First-principles data

- orthorhombic Ba1 O4 P1 Rb1 [Pnma]: r2SCAN elastic constant (C44) 28.6 GPa, elastic constant (C55) 28.4 GPa, elastic constant (C66) 32.0 GPa
- rhombohedral Pt1 Se3 Te4 Y8 [R-3m]: r2SCAN+rVV10 nearest neighbours (Y–Pt) 2.76 Å, nearest neighbours (Y–Se) 2.90 Å, nearest neighbours (Y–Te) 3.08 Å
- Ta3VFe2 [P4/mmm]: r2SCAN absorption of a small sphere in water (400 to 700 nm) 11 μm²/μm³, absorption of a small sphere in water (700 to 1350 nm) 3.8 μm²/μm³
- monoclinic Ge3 I2 Se2 [C2/m]: r2SCAN+rVV10 energy above hull 61 meV/atom, cohesive energy 3.14 eV/atom, density 5.22 g/cm³, formation energy with spin-orbit coupling -0.202 eV/atom
- orthorhombic Ni1 Pt5 Zn2 [Pbam]: r2SCAN nearest neighbours (Ni–Pt) 2.62 Å, nearest neighbours (Pt–Zn) 2.65 Å
- monoclinic Br1 Te4 V1 [C2/c]: r2SCAN+rVV10 quadrupole coupling size (Br) 137 MHz, highest NQR line (Br) 68.4 MHz
- tetragonal Ag4 Ca1 In4 [I4/m]: r2SCAN permittivity at 633 nm (ε1) -16, permittivity at 633 nm (ε2) 29
- monoclinic C2 Fe1 La1 [Cc]: r2SCAN calculated band gap 0.00 eV